Q: What does DFT (PBEsol) give for the monoclinic Ge2STe(010) surface (Cm, #8) (d_slab = 4.0 Å) (remark: doubtful: it includes the strain energy of another functional's geometry)?
A: The γ_surf is 0.28 J/m^2.

Q: What does r²SCAN+rVV10 give for the orthorhombic ThFe2CSi(100) surface (Cmcm, #63) (d_slab = 3.9 Å) (remark: doubtful: it includes the strain energy of another functional's geometry)?
A: The γ_surf is 2.48 J/m^2.

Q: What does DFT (r2SCAN) give for the fcc cobalt metal(110) surface (d_slab = 5.0 Å) (remark: doubtful: it includes the strain energy of another functional's geometry)?
A: The γ_surf is 2.72 J/m^2.
In experiments on Co (Fm-3m), the mean surface energy is 2.282 J/m² (high temperature, near melting point).

Task: estimate the DFT (PBEsol) result for the (11-20) surface of Hg4ZnTe5 (R3m) (9.1 Å film).
Answer: γ_surf 0.17 J/m^2

Task: estimate the DFT (PBEsol) result for the orthorhombic GeSiO4(110) surface (C2221, #20) (d_slab = 14.9 Å).
Answer: γ_surf 0.96 J/m^2

Q: What does r²SCAN+D4 give for the corundum-type diindium trioxide(0001) surface (d_slab = 4.8 Å)?
A: The γ_surf is 1.53 J/m^2.

Task: estimate the vdW-DF-cx result for the P2-sodium cobalt oxide(11-20) surface (d_slab = 5.9 Å) (remark: doubtful: it includes the strain energy of another functional's geometry).
Answer: γ_surf 1.78 J/m^2

Q: What does DFT (PBE) give for the marcasite-type ruthenium diantimonide(010) surface (d_slab = 6.7 Å) (remark: doubtful: it includes the strain energy of another functional's geometry)?
A: The γ_surf is 1.11 J/m^2.

Task: estimate the DFT (r2SCAN) result for the (10-11) facet of rhombohedral GST-124 (GeSb2Te4) (R-3m, #166) (d_slab = 3.8 Å).
Answer: γ_surf 0.34 J/m^2

Q: What does DFT (PBEsol) give for the (010) facet of monoclinic zirconium disulphide (ZrS2) (P21/c, #14) (d_slab = 6.3 Å)?
A: The γ_surf is 1.05 J/m^2.

Q: What does DFT-LDA give for the (001) surface of Ti2NbN3 (I4/mmm) (19.2 Å film) (remark: doubtful: it includes the strain energy of another functional's geometry)?
A: The γ_surf is 1.95 J/m^2.

Task: estimate the optB88-vdW result for the (010) surface of AlBN2 (Cm) (6.8 Å film) (remark: doubtful: it includes the strain energy of another functional's geometry).
Answer: γ_surf 1.73 J/m^2